When a (11-20)-oriented surface of PbSb2O6-type MnSb2O6 (10.4 Å slab) is calculated with r2SCAN, the surface energy is 1.48 J/m2.

We ran LDA on ZrSnSSe3 [Pm] and found that its mean electron effective mass is 0.77 m_e.